Calculated properties

[r2SCAN meta-GGA] GaGe₂Lu₃Mg₂O₁₂ in P1, (1-12)-oriented surface: surface energy = 1.50 J/m2
[r2SCAN meta-GGA] Hf3NbC4 in R-3m: density = 11.56 g/cm³, energy above competing phases = 5 meV/atom, cohesive energy = 7.98 eV/atom, states at Fermi level = 0.23 per eV per atom
[r2SCAN meta-GGA] Cu₁₂Ga₃Rh in P4/mmm: volume = 12.1 Å³/atom
[PBE0] Hf₇O₃₂Sr₁₆Y in Pm (remark: the magnetic order is undecided): largest atomic moment = 0.59 μB, magnetisation = 0.01 T